First-principles data

formula; symmetry; system; theory; remark; distance between the Al-N neighbours that the load stretches most (at 0% shear strain) [Å]; distance between the Al-N neighbours that the load stretches most (at 1.4% shear strain) [Å]; distance between the Al-N neighbours that the load stretches most (at 3.5% shear strain) [Å]; distance between the Al-N neighbours that the load stretches most (at 7% shear strain) [Å]; distance between the Al-N neighbours that the load stretches most (at 10.5% shear strain) [Å]; distance between the Al-N neighbours that the load stretches most (at 14% shear strain) [Å]
AlN; P63mc; ordered alloy with C on 1 of 8 N sites, wurtzite structure, neutral Al8N7C cell of symmetry Cm, in shear on (10-10) along [-12-10], other stresses relaxed; r2SCAN meta-GGA; the cell distorts with no load, and only one orientation of that was followed; 1.895; 1.900; 1.907; 1.917; 1.928; 1.938